amorphous InGaZnO4, O atom (bonded to 1 In, 1 Ga and 2 Zn; 2.68 Å from the defect) at interstitial H (charge +1; as a hydroxyl; nearest metals Zn at 2.3 Å, In at 2.5 Å, Zn at 2.6 Å, Ga at 2.6 Å and Zn at 2.8 Å) by LAK on r2SCAN geometries (remark: such values missed their lab check; a learned potential made the glass) => quadrupole coupling C_Q of ¹⁷O 1.20 MHz